* trigonal MoTiZrN3 in P312: HISS average volume per atom 10.4 Å3/atom
* tetragonal BeCN2 in I-4m2, at a pressure of 2.5 GPa: GW (G0W0@HSE06) calculated VBM–CBM gap 6.61 eV